First-principles data

## I4/m Hf5Te4(100) on Pm-3m LaAlO3(110)
r²SCAN+rVV10 results
remark: this method failed a lab check: work of separation
work of separation: 0.85 J m-2

## Ti3SiC2 in contact with BP(110)
DFT-r2SCAN results
interfacial energy σ: -0.06 J m-2

## F as an interstitial at the interface of Al(001) on Ge(001), 1.55×10¹⁴ per cm²
DFT-r2SCAN results
remark: another sort of site lies lower; a lone dopant may differ; an idealized interface; this method failed its lab check
energy of an interstitial in bulk Ge relative to the main interface site: 1.72 eV
ΔE (main interface site → interfacial interstitial site): 0.00 eV
interface Al-site substitution energy relative to the main interface site: -0.11 eV
energy of an interstitial in bulk Al relative to the main interface site: 1.02 eV
energy difference ΔE for Al-site substitution in bulk-like Al, measured from the main interface site: 0.81 eV

## AlGaAs2(112) [zincblende (110)]/AlInP2(100) [zincblende (110)] heterointerface, lattice match 4
r²SCAN+rVV10 with HSE06 band edges results
remark: not checked against measurements
valence-band offset (AlGaAs2 minus AlInP2): 0.44 eV
conduction-band offset (AlGaAs2 minus AlInP2): 0.01 eV

## BaSnF6(10-10)/monoclinic HfZrO4(001) [ferroelectric hafnia (100)] heterointerface
r²SCAN+rVV10 with HSE06 band edges results
valence-band offset (BaSnF6 minus HfZrO4): -3.32 eV
conduction-band offset (BaSnF6 minus HfZrO4): -1.29 eV

## Ia-3 Lu2O3(110) on Ia-3 Y2O3(110)
r²SCAN+rVV10 results
work of separation: 3.19 J m-2
shortest interfacial contact distance: 2.17 Å
interface dipole (ID): 0.55 eV

## TiS on GaN(0001)
r²SCAN with HSE06 band edges results
remark: this method failed its lab check
φBn: 0.09 eV
φBp: 3.06 eV

## interface of β-Al0.75In0.5Ga0.75O3 with β-(AlxGa1−x)2O3 (x = 0.125) (substrate: β-Ga2O3(−201))
a dielectric-dependent hybrid + SOC results
conduction-band offset (β-Al0.25Ga1.75O3 minus β-Al0.75In0.5Ga0.75O3): -0.044 eV
calculated band gap Eg of β-Al0.75In0.5Ga0.75O3: 4.969 eV
calculated band gap Eg of β-Al0.25Ga1.75O3: 5.247 eV

## Re in contact with InAs(001)
DFT-r2SCAN results
interfacial energy σ: 1.46 J m-2

## Zr2Cu on diamond(110)
DFT-r2SCAN results
interfacial energy σ: 2.68 J m-2

## interface of La0.5Y0.5Al0.25In0.75O3 with KTaO3 (substrate: KTaO3(001))
a dielectric-dependent hybrid + SOC results
valence-band offset (La0.5Y0.5Al0.25In0.75O3 minus KTaO3): 0.114 eV
calculated band gap Eg of La0.5Y0.5Al0.25In0.75O3: 5.284 eV
calculated band gap Eg of KTaO3: 3.775 eV

## crystalline Be on amorphous HfO2 with 7 O/nm² between them
r²SCAN with HSE06 band edges results
remark: a learned potential made the glass; doubtful
φBp: 4.58 eV

## interface of InxAl1−xAs (x = 0.875) with In0.3125Al0.6875As0.875Sb0.125 (substrate: InP(001))
HSE06 + SOC results
conduction-band offset (In0.3125Al0.6875As0.875Sb0.125 minus In0.875Al0.125As): 0.755 eV
valence-band offset (In0.875Al0.125As minus In0.3125Al0.6875As0.875Sb0.125): 0.181 eV
calculated band gap Eg of In0.875Al0.125As: 0.600 eV
calculated band gap Eg of In0.3125Al0.6875As0.875Sb0.125: 1.535 eV

## interface of LaScxLu1−xO3 (x = 0.75) with BaxPb1−xSnO3 (x = 0.5) (substrate: BaSnO3(001))
a dielectric-dependent hybrid + SOC results
valence-band offset (LaSc0.75Lu0.25O3 minus Ba0.5Pb0.5SnO3): 0.364 eV
calculated band gap Eg of LaSc0.75Lu0.25O3: 5.999 eV
calculated band gap Eg of Ba0.5Pb0.5SnO3: 2.958 eV

## BeTe(110)/InP(110) heterointerface
DFT-HSE06 results
valence-band offset (BeTe minus InP): 0.14 eV

## Fe3Si(111) on BaSe(100)
r²SCAN+rVV10 results
shortest interfacial contact distance: 2.46 Å
interface dipole (ID): 1.53 eV